Ba$_{3}$TaAs$_{3}$O (Pnma, #62)
functional: r2SCAN+rVV10
highest lattice vibrational frequency: 696 1/cm
maximum longitudinal phonon frequency at the Gamma point: 696 1/cm
⟨ω$_{ph}$⟩: 157 1/cm
Debye temperature from the mean phonon frequency: 302 K
maximum phonon gap: 330 1/cm
ZPE: 29.3 meV per atom